Simulation summary

| formula | space group | system | theory | remark | result |
|---|---|---|---|---|---|
| Y2HfTiO7 | Cm | -3% biaxial strain in the (010) plane | DFT-PBE | - | lattice parameter along the a axis 6.616 Å; unit-cell edge length b 9.905 Å; lattice parameter c 5.284 Å; crystal density 5.037 g/cm³; average nearest-neighbor distance 1.950 Å; minimum first-shell coordination distance d_min of Ti 1.784 Å |
| Pd2Ni2GeSi | P-6 | - | SevenNet-l3i5 (machine-learned potential) | - | G_VRH 40.39 GPa; VRH Young's modulus 112.5 GPa; C11 222.1 GPa; C12 147.6 GPa; C13 156.2 GPa; C33 205.7 GPa |
| NaLiSe | F-43m | -1.5% biaxial strain in the (001) plane | DFT (LDA) | - | CBM effective mass 0.25 mₑ |
| Fe2CoAu | P4/mmm | - | EAM (force field) | doubtful: the cell is unstable against strain in DFT | C44 101.3 GPa; Poisson's ratio (Voigt–Reuss–Hill average) 0.350; v_L (polycrystal) 4.636 km s⁻¹; shear sound speed (polycrystalline) 2.229 km s⁻¹; elastic Debye temperature θ_D 321.9 K |
| BeHg3O4 | I-42m | - | PET-OMat-S (machine-learned potential) | - | volume 15 Å³/atom |
| RbOs2O6 beta-pyrochlore | - | -0.75% biaxial strain in the (001) plane | MACE-MPA-0 (machine-learned potential) | - | elastic strain energy 0.956 meV atom⁻¹; average in-plane stress (σ_xx + σ_yy)/2 (tensile > 0) -1.385 GPa |
| M-type LuTaO4 | C2/c | -1% biaxial strain in the (010) plane | DFT-PBE | - | elastic strain energy 3.068 meV atom⁻¹; average in-plane stress (σ_xx + σ_yy)/2 (tensile > 0) -3.886 GPa |
| LiMn3O2F6 | P21/c | - | DFT-r2SCAN | - | maximum site-projected spin moment 3.910 μ_B |
| Sc2HgSe2Te2 | R3m | on the lattice of Sc2HgS2Te2 | PBE+D3(BJ) | - | average nearest-neighbor distance 2.673 Å; mean distance between the Se site and its first-shell neighbors 2.637 Å |
| Hf2ZrTiS8 | P2/m | - | PBE+D3(BJ) | doubtful | CBM effective mass 0.64 mₑ |
| AgIn2Sn2 | Fmm2 | - | DFT-PBEsol | - | enthalpy of formation 0.0 eV per atom |
| Mo6IrAu | Pm-3 | +1% biaxial strain in the (110) plane | DFT-PBE | - | volume 16 Å³/atom |
| NbMnPb2Si2 | C2/m | - | optB88-vdW | - | electronic density of states near the Fermi level (within about 0.2 eV) 0.632 states/eV per atom; spin polarization P close to the Fermi level -23.94 %; maximum site-projected spin moment 3.428 μ_B |
| Ga2AlSb3 | P3m1 | - | GW (G₀W₀@PBE) | - | computed E_gap 0.8 eV |
| Ti5MoIr6 | Pm | +1.5% biaxial strain in the (010) plane, other dimensions held | DFT-PBEsol | - | average nearest-neighbor distance 2.623 Å; minimum first-shell coordination distance d_min of Mo 2.623 Å; d_max from Mo to its first coordination shell 3.081 Å |
| Sn2CO2 | I-4m2 | at 1.5 GPa | HSE06@PBE | - | computed E_gap 1.4 eV |
| In3AlN2Sb2 | Cmm2 | at 3 GPa | WC | - | computed E_gap 0.0 eV |
| ordered In0.5Ga0.5Se | - | two-dimensional crystal, +0.75% biaxial strain in its plane | optB86b-vdW | doubtful | electron affinity χ 4.6 eV |
| ordered Cd0.5Hg0.5Br2 | - | two-dimensional crystal, +3.2% uniaxial strain in its plane, at right angles to a shortest lattice vector | DFT-PBE | - | lattice parameter along the a axis 4.042 Å; unit-cell edge length b 7.340 Å; average nearest-neighbor distance 2.816 Å; thickness excluding van der Waals radii 3.138 Å; minimum first-shell coordination distance d_min of Br 2.802 Å; d_max from Br to its first coordination shell 2.975 Å |
| MgPb2SSe2 | P-3m1 | - | DFT-PBEsol | doubtful | CBM effective mass 0.24 mₑ |
| Sr2BiNbO6 | I4/m | - | HSE06@PBE | - | computed direct band gap 3.457 eV |
| B2NP | C2/m | - | rVV10 | - | computed direct band gap 1.246 eV |
| ScTaH2 | Pmmm | +1.5% biaxial strain in the (001) plane | DFT-PBEsol | - | volume 11 Å³/atom |
| TiNbRuCo | P4mm | - | PET-OMat-S (machine-learned potential) | - | bulk modulus B 186 GPa |